DFT results

PBEsol predicts that Au2 Hg1 Se1 Si1 Te3 [P1, #1] has an atomic volume of 28.6 Å³ per atom.
vdW-DF3-opt1 predicts that O3 S1 Si2 [P1, #1] (P1 site ordering, fraction of unlike pairs = 42%) (remark: doubtful: it includes the strain energy of another functional's geometry) has a configurational energy relative to the ordered C2 structure containing 54% unlike pairs of 8.827 meV atom⁻¹.
r2SCAN gives Ge1 Mn8 [I4/mmm, #139] a lattice parameter a of 7.450 Å, a cell parameter along the c axis of 3.512 Å, a D_calc of 8.725 g/cm^3, an average nearest-neighbor distance ⟨d_NN⟩ of 2.357 Å, a shortest Mn–neighbor distance in the first coordination shell of 2.328 Å and a maximum first-shell bond length around manganese of 2.636 Å.
LDA gives Cr1 N3 Nb1 Zr1 [I4mm, #107] a calculated band gap of 0.00 eV.